Computed values

defect chalcopyrite cadmium thiogallate (I$\bar{4}$) / r2SCAN / ⟨q$_{Bader}$⟩(Cd) 0.95 e / ⟨q$_{Bader}$⟩(Ga) 1.32 e / ⟨q$_{Bader}$⟩(S) -0.90 e
CrFe4Al3 (P4/mmm) / r2SCAN / ⟨q$_{Bader}$⟩(Cr) 0.34 e / ⟨q$_{Bader}$⟩(Fe) -1.22 e / ⟨q$_{Bader}$⟩(Al) 1.51 e
PuTh3Sr3N8 (R-3m) / r2SCAN / ⟨q$_{Bader}$⟩(Sr) 1.48 e / ⟨q$_{Bader}$⟩(Th) 2.37 e / ⟨q$_{Bader}$⟩(Pu) 2.14 e / ⟨q$_{Bader}$⟩(N) -1.71 e
CsHoCoSe$_{3}$ (Cmcm) / r2SCAN+rVV10 / ⟨q$_{Bader}$⟩(Cs) 0.81 e / ⟨q$_{Bader}$⟩(Ho) 1.87 e / ⟨q$_{Bader}$⟩(Co) 0.71 e / ⟨q$_{Bader}$⟩(Se) -1.13 e
BiInSn$_{2}$Se$_{5}$ (Cmc2$_{1}$) / r2SCAN+rVV10 / ⟨q$_{Bader}$⟩(Bi) 1.14 e / ⟨q$_{Bader}$⟩(In) 1.09 e / ⟨q$_{Bader}$⟩(Sn) 0.93 e / ⟨q$_{Bader}$⟩(Se) -0.82 e
La$_{6}$Pt$_{3}$Ag (P2$_{1}$/m) / r2SCAN / ⟨q$_{Bader}$⟩(La) 1.28 e / ⟨q$_{Bader}$⟩(Pt) -2.07 e / ⟨q$_{Bader}$⟩(Ag) -1.46 e
CuAl$_{2}$Te$_{3}$I (Cm) / r2SCAN+rVV10 / ⟨q$_{Bader}$⟩(Cu) 0.25 e / ⟨q$_{Bader}$⟩(Al) 2.00 e / ⟨q$_{Bader}$⟩(Te) -1.20 e / ⟨q$_{Bader}$⟩(I) -0.66 e
AgMoO2(PO4) (P21/c) / r2SCAN / ⟨q$_{Bader}$⟩(Ag) 0.82 e / ⟨q$_{Bader}$⟩(Mo) 2.86 e / ⟨q$_{Bader}$⟩(P) 3.89 e / ⟨q$_{Bader}$⟩(O) -1.26 e
SrLa$_{3}$Ir (Imma) / r2SCAN / ⟨q$_{Bader}$⟩(Sr) 0.94 e / ⟨q$_{Bader}$⟩(La) 0.51 e / ⟨q$_{Bader}$⟩(Ir) -2.48 e
K2TeO3 (P-3) / r2SCAN / ⟨q$_{Bader}$⟩(K) 0.86 e / ⟨q$_{Bader}$⟩(Te) 2.14 e / ⟨q$_{Bader}$⟩(O) -1.29 e
LaPd$_{2}$ZnAl (P4/nmm) / r2SCAN / ⟨q$_{Bader}$⟩(La) 1.59 e / ⟨q$_{Bader}$⟩(Pd) -1.58 e / ⟨q$_{Bader}$⟩(Zn) 0.07 e / ⟨q$_{Bader}$⟩(Al) 1.51 e
Fe$_{2}$CoRhP$_{2}$ (Pmc2$_{1}$) / r2SCAN / ⟨q$_{Bader}$⟩(Fe) 0.47 e / ⟨q$_{Bader}$⟩(Co) 0.14 e / ⟨q$_{Bader}$⟩(Rh) -0.07 e / ⟨q$_{Bader}$⟩(P) -0.51 e
Ba2Mn(HPO4)2(H2PO4)2 (P21/c) / r2SCAN+U / ⟨q$_{Bader}$⟩(Ba) 1.72 e / ⟨q$_{Bader}$⟩(Mn) 1.64 e / ⟨q$_{Bader}$⟩(H) 0.67 e / ⟨q$_{Bader}$⟩(P) 3.87 e / ⟨q$_{Bader}$⟩(O) -1.54 e
RbAgSeCl6 (P312) / r2SCAN+rVV10 / ⟨q$_{Bader}$⟩(Rb) 0.88 e / ⟨q$_{Bader}$⟩(Ag) 0.65 e / ⟨q$_{Bader}$⟩(Se) 1.30 e / ⟨q$_{Bader}$⟩(Cl) -0.47 e
FrNp3O9 (P-1) / r2SCAN+U / ⟨q$_{Bader}$⟩(Fr) 0.93 e / ⟨q$_{Bader}$⟩(Np) 2.86 e / ⟨q$_{Bader}$⟩(O) -1.06 e
Ca6MgIn5 (Cmmm) / r2SCAN / ⟨q$_{Bader}$⟩(Ca) 1.29 e / ⟨q$_{Bader}$⟩(Mg) -0.09 e / ⟨q$_{Bader}$⟩(In) -1.53 e
C$_{10}$H$_{8}$N$_{4}$O$_{2}$ (P2$_{1}$/c) / r2SCAN+rVV10 / ⟨q$_{Bader}$⟩(C) 0.68 e / ⟨q$_{Bader}$⟩(H) 0.10 e / ⟨q$_{Bader}$⟩(O) -1.14 e / ⟨q$_{Bader}$⟩(N) -1.32 e
C$_{10}$H$_{4}$F$_{4}$O$_{2}$ (P$\bar{1}$) / r2SCAN+rVV10 / ⟨q$_{Bader}$⟩(C) 0.32 e / ⟨q$_{Bader}$⟩(H) 0.43 e / ⟨q$_{Bader}$⟩(O) -1.14 e / ⟨q$_{Bader}$⟩(F) -0.67 e
C14H28MnN2O12S2 (P-1) / r2SCAN+rVV10 / ⟨q$_{Bader}$⟩(N) -1.16 e / ⟨q$_{Bader}$⟩(H) 0.32 e / ⟨q$_{Bader}$⟩(Mn) 1.62 e / ⟨q$_{Bader}$⟩(C) 0.01 e / ⟨q$_{Bader}$⟩(O) -1.38 e / ⟨q$_{Bader}$⟩(S) 4.06 e
LuAu2In (Fm-3m) / r2SCAN / ⟨q$_{Bader}$⟩(Lu) 1.75 e / ⟨q$_{Bader}$⟩(Au) -1.11 e / ⟨q$_{Bader}$⟩(In) 0.47 e
HfCuGeAs (P4/nmm) / r2SCAN / ⟨q$_{Bader}$⟩(Hf) 1.67 e / ⟨q$_{Bader}$⟩(Cu) 0.11 e / ⟨q$_{Bader}$⟩(Ge) -0.63 e / ⟨q$_{Bader}$⟩(As) -1.15 e
Mo$_{2}$RhPt (Pmm2) / r2SCAN / ⟨q$_{Bader}$⟩(Mo) 0.76 e / ⟨q$_{Bader}$⟩(Rh) -0.59 e / ⟨q$_{Bader}$⟩(Pt) -0.94 e
HgInGaCl$_{4}$ (C2/m) / r2SCAN+rVV10 / ⟨q$_{Bader}$⟩(Hg) 0.03 e / ⟨q$_{Bader}$⟩(In) 0.82 e / ⟨q$_{Bader}$⟩(Ga) 1.65 e / ⟨q$_{Bader}$⟩(Cl) -0.63 e
MgIn$_{2}$Sn$_{5}$ (Imm2) / r2SCAN / ⟨q$_{Bader}$⟩(Mg) 1.44 e / ⟨q$_{Bader}$⟩(In) 0.04 e / ⟨q$_{Bader}$⟩(Sn) -0.30 e